DFT results

amorphous InGaZnO₄, metal with a share of the trapped electrons at interstitial H (charge -1; with two electrons trapped on metals); HSE06 on r2SCAN geometries (remark: such values missed their lab check, which had only other elements; a learned potential made the glass; some sites may ionize in a larger cell; some sites aren't minima in HSE06; most sites include a lasting rearrangement of the glass; most sites are probably less stable than at charge +1); unsigned ¹¹⁵In QCC (C_Q), avg. of 67 In sites: 285 MHz; unsigned quadrupolar coupling C_Q of the ¹¹⁵In nucleus, lowest value among 67 sites where the species is In: 131 MHz; magnitude of the ¹¹⁵In NQCC C_Q, highest of 67 In-occupied sites: 507 MHz; SD (1σ) of abs(C_Q) for ¹¹⁵In over 67 In sites: 87 MHz; mean abs(C_Q) of ¹¹⁵In bonded to 2 O (3 sites): 338 MHz; mean abs(C_Q) of ¹¹⁵In bonded to 3 O (18 sites): 321 MHz